Simulation summary

We ran revPBE on PbSnTa₆ in Pm-3, No. 200 (remark: doubtful: it includes the strain energy of another functional's geometry) and found that its enthalpy of mixing ΔH_mix from the Pm-3n end members Ta₃Sn and Ta₃Pb is 0.366 meV atom⁻¹.